Calculated properties

At the r2SCAN+rVV10 and r2SCAN level, MgHg2S3 in Imm2 shows a mean longitudinal polar phonon of 26 meV. At the r²SCAN level, ordered Ga0.25Al0.75N in Pmn2_1 shows a mean longitudinal polar phonon of 106 meV. At the r2SCAN+rVV10 and r2SCAN level, Bi2Se3 in P21/m shows a mean longitudinal polar phonon of 18 meV. According to r²SCAN, GaAs has a mean longitudinal polar phonon of 36 meV. At the r²SCAN level, YCu2InO4 in P-3m1 shows a mean longitudinal polar phonon of 57 meV. According to r²SCAN, Ba2LuBiO6 in R-3 has a mean longitudinal polar phonon of 51 meV. According to r²SCAN, ordered Mg0.125Zn0.875O in P3m1 has a mean longitudinal polar phonon of 71 meV. According to r²SCAN, cubic Mg2Ge has a mean longitudinal polar phonon of 33 meV. According to r²SCAN, AgAl3As2Se2 in P-4m2 has a mean longitudinal polar phonon of 38 meV. At the r²SCAN level, SrCu2GeS4 in P3221 shows a mean longitudinal polar phonon of 27 meV. According to r²SCAN, In2MoO6 in P42/mnm has a mean longitudinal polar phonon of 76 meV. According to r2SCAN+rVV10 and r2SCAN, SnSe2 in Fd-3m has a mean longitudinal polar phonon of 24 meV. According to r²SCAN, ZnIn2GeO6 in R3 has a mean longitudinal polar phonon of 66 meV. According to r²SCAN, NZP-type CaTi4(PO4)6 has a mean longitudinal polar phonon of 83 meV. At the r²SCAN level, Mg4Sb2O in I4/mmm shows a mean longitudinal polar phonon of 39 meV. According to r²SCAN, Y4N2Se2S in C2/m has a mean longitudinal polar phonon of 44 meV. At the r²SCAN level, Lu2O3 in R-3c shows a mean longitudinal polar phonon of 71 meV. At the r2SCAN+rVV10 and r2SCAN level, Ag2MgSnTe4 in I-42m shows a mean longitudinal polar phonon of 24 meV. At the r²SCAN level, Ca2ZnAsP in Cmc2_1 shows a mean longitudinal polar phonon of 33 meV. According to r²SCAN, BiZn2ScO6 in R3 has a mean longitudinal polar phonon of 62 meV. At the r²SCAN level, ZnS in P3m1 shows a mean longitudinal polar phonon of 42 meV. At the r2SCAN+rVV10 and r2SCAN level, AgInSiSe4 in I-4 shows a mean longitudinal polar phonon of 25 meV. At the r²SCAN level, HgZnS2 in Pna21 shows a mean longitudinal polar phonon of 27 meV. At the r²SCAN level, CaAuF5 in P-1 shows a mean longitudinal polar phonon of 32 meV.